As2YZr (#166) by DFT (r2SCAN) → centre of gravity of the occupied As 4p states with respect to the Fermi energy -3.50 eV
NiPtTe2 (P3m1) by r²SCAN+rVV10 → hyperbolic bandwidth 0.00 eV, interband ε_2 averaged over 800–2500 nm 23